Computed values

According to DFT-PBEsol, the (11-20) surface of AuNiPdSn [P3m1] (4.0 Å film) has a D(E) averaged from about 0.2 eV below to about 0.2 eV above E_F of 0.671 states/eV per atom.
According to DFT (LDA), a (001)-oriented surface of orthorhombic NiSi [Pnma] (8.2 Å film) has a D(E) averaged from about 0.2 eV below to about 0.2 eV above E_F of 0.426 states/eV per atom.
At the DFT-PBE level, a (001)-oriented surface of tetragonal Al2Co [I4/mmm] (8.3 Å film) shows a D(E) averaged from about 0.2 eV below to about 0.2 eV above E_F of 1.094 states/eV per atom.
At the rSCAN level, a (10-10)-oriented surface of 4H-Cu [P6_3/mmc] (4.5 Å film) (remark: doubtful: the k-mesh, or the interpolation on it, may be too coarse) shows a D(E) averaged from about 0.2 eV below to about 0.2 eV above E_F of 0.335 states/eV per atom.